Computed values

MgLa6Al (P4/mmm), +3% uniaxial strain along [001] by GGA-PBEsol => density of states within about 0.2 eV of the Fermi level 1.323 states/eV per atom, energy relative to the unstrained cell 3.606 meV/atom, uniaxial stress, positive in tension 1.254 GPa
rhombohedral thallium gallium ditelluride (R-3m) by GGA-PBEsol => density of states within about 0.2 eV of the Fermi level 0.352 states/eV per atom
orthorhombic WTaAg2 (Imm2), under 3 GPa pressure by LDA => density of states within about 0.2 eV of the Fermi level 0.936 states/eV per atom, mean Fermi velocity 2.789 10⁵ m/s
ordered TiS0.5Se1.5, nanosheet, +0.75% in-plane uniaxial strain perpendicular to the shortest lattice vector by GFN1-xTB (tight binding) => density of states within about 0.2 eV of the Fermi level 0.407 states/eV per atom, energy relative to the unstrained cell 0.181 meV/atom, uniaxial stress, positive in tension 0.271 N/m
hexagonal Hg3B2Ge3C2 (P-6m2) by LDA => density of states within about 0.2 eV of the Fermi level 0.283 states/eV per atom
AlB2-type YB2 (P6/mmm), +1.5% uniaxial strain along [1-100], other dimensions held by optB88-vdW => density of states within about 0.2 eV of the Fermi level 0.309 states/eV per atom, mean Fermi velocity 6.088 10⁵ m/s
Zr2RuPtNi2Si4 (C222) by GGA-PBEsol => density of states within about 0.2 eV of the Fermi level 0.498 states/eV per atom
Fe (Fm-3m), +1.6% biaxial strain in the (001) plane, other dimensions held by GGA-PBEsol (remark: doubtful) => density of states within about 0.2 eV of the Fermi level 1.708 states/eV per atom, mean Fermi velocity 3.595 10⁵ m/s, energy relative to the unstrained cell 10.56 meV/atom, mean in-plane stress, positive in tension 10.55 GPa
gamma-titanium monoaluminide (P4/mmm) by GGA-PBE => density of states within about 0.2 eV of the Fermi level 0.908 states/eV per atom, mean Fermi velocity 3.658 10⁵ m/s
B2 CoFe, -3.6% biaxial (001) strain at constant perpendicular cell length by GGA-PBE => density of states within about 0.2 eV of the Fermi level 0.766 states/eV per atom, mean Fermi velocity 3.671 10⁵ m/s, spin polarisation near the Fermi level -62.84 %, largest spin moment on one atom 2.627 μB [experiment: unstrained CoFe (Pm-3m): ordered moment 2.9 μB (for Fe)]
cubic Laves phase HfCo2, +1% [001] uniaxial strain by GGA-PBE => density of states within about 0.2 eV of the Fermi level 1.278 states/eV per atom, spin polarisation near the Fermi level -44.30 %, largest spin moment on one atom 0.767 μB, energy relative to the unstrained cell 0.721 meV/atom, uniaxial stress, positive in tension 1.857 GPa
Si2CGe (Pmn21) by GGA-PBEsol => density of states within about 0.2 eV of the Fermi level 0.132 states/eV per atom
hexagonal HfV (P-6m2), under 5 GPa pressure by GGA-PBEsol => density of states within about 0.2 eV of the Fermi level 1.410 states/eV per atom, mean Fermi velocity 2.404 10⁵ m/s, spin polarisation near the Fermi level 38.26 %, largest spin moment on one atom 0.842 μB
tetragonal FeCoO2 (P4/mmm), biaxial ε∥ = +1.5%, (001) plane by LAK (remark: not the ground state) => density of states within about 0.2 eV of the Fermi level 0.803 states/eV per atom, mean Fermi velocity 1.241 10⁵ m/s, spin polarisation near the Fermi level -100 %, largest spin moment on one atom 3.847 μB
tetragonal Ti3Hf2C2N3 (I4/mmm), biaxial ε∥ = +2.4%, (001) plane by optB86b-vdW => density of states within about 0.2 eV of the Fermi level 0.373 states/eV per atom, energy relative to the unstrained cell 20.80 meV/atom, mean in-plane stress, positive in tension 12.63 GPa
monoclinic ordered Hf0.5Zr0.25Ti0.25Si (Pm), biaxial ε∥ = -0.8%, (010) plane by r²SCAN => density of states within about 0.2 eV of the Fermi level 0.224 states/eV per atom, energy relative to the unstrained cell 1.997 meV/atom, mean in-plane stress, positive in tension -2.453 GPa